Simulation summary

We ran SevenNet-l3i5 (machine-learned potential) on Hf3TaCN3 (space group Pm-3m) and found that its lowest optical phonon at the zone centre (negative if imaginary) is 108.4 cm⁻¹.
We ran HSE06 on Ba2CaH6 (space group Fm-3m) and found that its lowest optical phonon at the zone centre (negative if imaginary) is -331.0 cm⁻¹.
When KAg3TiSe4 (space group P-43m) is calculated with r²SCAN+D3(BJ)-ATM, the lowest optical phonon at the zone centre (negative if imaginary) is 30.90 cm⁻¹, the mean electronic relative permittivity is 5.199, the long-wavelength refractive index (mean over directions) is 2.280 and the birefringence (extraordinary less ordinary index) is 0.000.
We ran PBEsol on Zr2Te (space group P6_3/mmc) (lattice fixed to that of Zr2Se) and found that its lowest optical phonon at the zone centre (negative if imaginary) is 73.98 cm⁻¹.
We ran SevenNet-l3i5 (machine-learned potential) on ilmenite-type ZnMnO3 and found that its lowest optical phonon at the zone centre (negative if imaginary) is 120.7 cm⁻¹.
When Co4NiAu (space group P4/mmm) is calculated with PBEsol, the lowest optical phonon at the zone centre (negative if imaginary) is 76.17 cm⁻¹.
When cubic BaZrO3 (space group Pm-3m) is calculated with PBEsol, the lowest optical phonon at the zone centre (negative if imaginary) is 88.50 cm⁻¹, the mean electronic relative permittivity is 4.933, the long-wavelength refractive index (mean over directions) is 2.221 and the birefringence (extraordinary less ordinary index) is 0.000. When it is measured, the electronic permittivity is 4.
When Pt3Au2Cu (space group P-3m1) (-1.5% strain along [1-100], no Poisson relaxation) is calculated with SevenNet-l3i5 (machine-learned potential), the lowest optical phonon at the zone centre (negative if imaginary) is 22.18 cm⁻¹.
When Pd2NiGe4 (space group R-3m) is calculated with PBEsol, the lowest optical phonon at the zone centre (negative if imaginary) is 59.79 cm⁻¹.
When 3R beta-CuCNS (space group R3m) is calculated with r2SCAN, the lowest optical phonon at the zone centre (negative if imaginary) is 119.2 cm⁻¹, the mean electronic relative permittivity is 4.597, the long-wavelength refractive index (mean over directions) is 2.144 and the birefringence (extraordinary less ordinary index) is 0.555.
When Sr3NbSn2O9 (space group P-3m1) (lattice fixed to that of Ba3NbSn2O9) is calculated with MACE-MPA-0 (machine-learned potential), the lowest optical phonon at the zone centre (negative if imaginary) is -115.4 cm⁻¹.
We ran PET-MAD-S 1.6 (machine-learned potential) on Ga5P4Sb (space group Imm2) and found that its lowest optical phonon at the zone centre (negative if imaginary) is 63.19 cm⁻¹, its mean lattice thermal conductivity at 300 K is 28.76 W/(m K) and its mean lattice thermal conductivity at 300 K with a single isotope of each element is 29.98 W/(m K).
When Ti2RuCu (space group Fm-3m) is calculated with HSE06, the lowest optical phonon at the zone centre (negative if imaginary) is 146.1 cm⁻¹.
We ran r2SCAN on SnSi3 (space group R-3m) (+3% biaxial (0001) strain at constant perpendicular cell length) and found that its lowest optical phonon at the zone centre (negative if imaginary) is 53.30 cm⁻¹.
When WMoS3Se (space group P3m1) (+2.4% uniaxial strain along [0001]) is calculated with rev-vdW-DF2, the lowest optical phonon at the zone centre (negative if imaginary) is 23.22 cm⁻¹.
We ran rVV10 on ZrS2 (space group R-3m) (-0.5% (0001) biaxial strain) and found that its lowest optical phonon at the zone centre (negative if imaginary) is 19.87 cm⁻¹.
When Sr3GaO (space group Pm-3m) is calculated with LDA, the lowest optical phonon at the zone centre (negative if imaginary) is 74.28 cm⁻¹.
When Sn7C (space group Pmm2) (+0.75% uniaxial strain along [001]) is calculated with HSE06, the lowest optical phonon at the zone centre (negative if imaginary) is 37.56 cm⁻¹.
When MgCd4Se5 (space group R3m) is calculated with PBEsol, the lowest optical phonon at the zone centre (negative if imaginary) is 24.04 cm⁻¹.
We ran rVV10 on BP (space group P-6m2) and found that its lowest optical phonon at the zone centre (negative if imaginary) is 36.57 cm⁻¹.
When Pd5Cd (space group P4/mmm) is calculated with PBEsol, the lowest optical phonon at the zone centre (negative if imaginary) is 71.90 cm⁻¹.
We ran r2SCAN on Mg2SiO4 (space group P-3m1) and found that its lowest optical phonon at the zone centre (negative if imaginary) is 154.3 cm⁻¹, its mean lattice thermal conductivity at 300 K is 9.188 W/(m K), its lattice thermal conductivity across the c axis at 300 K is 6.306 W/(m K), its lattice thermal conductivity along the c axis at 300 K is 14.95 W/(m K) and its mean lattice thermal conductivity at 300 K with a single isotope of each element is 9.371 W/(m K). In the lab, Mg2SiO4 (forsterite, Pnma) shows a thermal conductivity of 5.573 W/(m K), a thermal conductivity of 3.35 W/(m K) (298 K, substrate ceramic) and a thermal conductivity of 3.3 W/(m K) (ceramic).
We ran SevenNet-l3i5 (machine-learned potential) on Co2Ga3 (space group P-3m1) and found that its lowest optical phonon at the zone centre (negative if imaginary) is 122.4 cm⁻¹.
We ran r2SCAN on AgGa3As2Se2 (space group P-4m2) (-1.2% (110) biaxial strain) and found that its lowest optical phonon at the zone centre (negative if imaginary) is 29.22 cm⁻¹.